DFT results

## C on O's site near the interface of amorphous Al2O3 on β-Ga2O3(-201), 3.4 Å into the β-Ga2O3 from interface 1
HISS results
remark: one site in one model; a metastable level in HSE06; includes a wider rearrangement of the stack; an unsure charge correction; the same calculation in HSE06 missed its lab check
(+3/+2) charge transition level above the VBM of β-Ga<sub>2</sub>O<sub>3</sub>: 3.35 eV

## interstitial H near the β-Ga<sub>2</sub>O<sub>3</sub>(010)/a-SiO<sub>2</sub> interface, 3.4 Å into the amorphous SiO2 from interface 1, bonded to 1 O at charge +1, bonded to 1 Si at charge -1
r2SCAN results
remark: one site in one model; a metastable level in HSE06; its depth differs with its charge; the same calculation in HSE06 missed its lab check
(0/-1) charge transition level above the VBM of β-Ga<sub>2</sub>O<sub>3</sub>: 1.69 eV